revPBE predicts that MoAsP (Cm) (remark: doubtful: it includes the strain energy of another functional's geometry) has a mixing enthalpy with respect to C2/m MoP2 and C2/m MoAs2 of 27.44 meV per atom.